Computed values

tetragonal Y5Ir4Ni(110) surface (space group P4/mmm), 9.4 Å thick film; hybrid DFT (HSE06); work function 3.53 eV
LaPdSb2, (100)-oriented film, roughly 9 Å in thickness, outermost Sb sites occupied by Bi; optPBE-vdW; work function 3.87 eV
tetragonal Au2Cu(001) surface (space group I4/mmm), 22.9 Å thick film; hybrid DFT (HSE06) (remark: doubtful: the k-mesh, or the interpolation on it, may be too coarse); work function 4.90 eV
tetragonal YRh2Zn4(100) surface (space group P42/mnm), 11.0 Å thick film; DFT-PBEsol; work function 4.18 eV
PuSb (space group Fm-3m), (001) surface, 12.3 Å film; PBEsol+SOC; work function 4.09 eV
hexagonal YPd2Si(11-20) surface (space group P63/mmc), 10.6 Å thick film; r2SCAN+D3(BJ)-ATM; work function 3.98 eV
hexagonal Zr4SnC2Sb(11-20) surface (space group P-6m2), 6.7 Å thick film; DFT-PBEsol; work function 3.50 eV
hexagonal Sc6PdSi2(10-10) surface (space group P-62m), 6.3 Å thick film; DFT (r2SCAN); work function 2.96 eV
orthorhombic Mg8Ag2In(010) surface (space group Imm2), 7.1 Å thick film; v2-sregTM; work function 3.67 eV
cubic MgRuIrSn(110) surface (space group F-43m), 8.9 Å thick film; DFT (LDA); work function 4.54 eV
BaIrNiSi2 (space group I-4m2), (100) surface, 8.0 Å film; DFT-PBEsol; work function 3.24 eV
monoclinic Co2Ni8Zn(100) surface (space group C2/m), 6.1 Å thick film; DFT-PBEsol; work function 4.60 eV
La2Ni3Si2 (space group C2/m), (001) surface, 5.9 Å film; DFT (r2SCAN); work function 3.61 eV
monoclinic Ti6C5O(010) surface (space group C2/m), 9.1 Å thick film; DFT-PBEsol; work function 4.12 eV
monoclinic Sr2Pd2Bi3(100) surface (space group C2/m), 10.6 Å thick film; v2-sregTM; work function 3.20 eV
triclinic LiInF3(010) surface (space group P-1), 9.5 Å thick film; hybrid DFT (HSE06) (remark: doubtful); work function 5.55 eV
tetragonal Rh4CoGa5(110) surface (space group P4/mmm), 6.3 Å thick film; hybrid DFT (HSE06) (remark: doubtful); work function 4.63 eV
trigonal Li2RuBr6 (space group P-31m), 2D sheet, 1-layer; DFT (LDA); work function 6.51 eV
tetragonal ZrTa2N(100) surface (space group P4/nmm), 8.2 Å thick film; DFT (r2SCAN); work function 3.49 eV
RuIrPd (space group P3m1), (11-20) surface, 6.8 Å film; hybrid DFT (HSE06); work function 4.68 eV
KTl, (11-20)-oriented film, roughly 11 Å in thickness, outermost Tl sites occupied by Hg; HISS+SOC (remark: doubtful: this k-mesh is coarse for a metal); work function 2.64 eV
monoclinic La8Al2Ge(100) surface (space group C2/m), 8.8 Å thick film; hybrid DFT (HSE06); work function 2.69 eV
monoclinic ZrTi4Mn(110) surface (space group C2/m), 7.8 Å thick film; optPBE-vdW (remark: doubtful: the cells may differ in a second way, such as a distortion that only some of them made, so their differences needn't come from the stated change); work function 3.90 eV
monoclinic ZrSeTe (space group P21/m), 2D sheet, 1-layer; rVV10; work function 5.07 eV